DFT results

Calculations on Ti2TaS6 (space group C2/m, No. 12) with r²SCAN+rVV10 yield a bulk modulus of 43 GPa.
With r2SCAN, we obtain for LaMn2GeN (space group Cmcm, No. 63) a bulk modulus of 96 GPa.
Calculations on Ca4YS5 (space group I4/mmm, No. 139) with r2SCAN yield a bulk modulus of 68 GPa.
Calculations on BaAg5S4 (space group P-1, No. 2) with r²SCAN+rVV10 yield a bulk modulus of 29 GPa.
Calculations on Y3InO6 (space group R-3, No. 148) with r2SCAN yield a bulk modulus of 153 GPa.
With r2SCAN, we obtain for CsLiCrO4 (lithium cesium chromate) (space group P2_1/c, No. 14) a bulk modulus of 30 GPa.
With r2SCAN, we obtain for Ti5Ge3 (space group P6_3/mcm, No. 193) a bulk modulus of 139 GPa.
With r2SCAN, we obtain for YScMg14 (space group P4/mmm, No. 123) a bulk modulus of 42 GPa.
With r2SCAN, we obtain for GdRu2 (space group P6_3/mmc, No. 194) a bulk modulus of 161 GPa.
With r2SCAN, we obtain for YOsB4 (space group Pbam, No. 55) a bulk modulus of 244 GPa.
With r2SCAN, we obtain for Pt6GaSn (space group P4/mmm, No. 123) a bulk modulus of 230 GPa.
Calculations on Heusler Ru2FeSn with r2SCAN yield a bulk modulus of 219 GPa.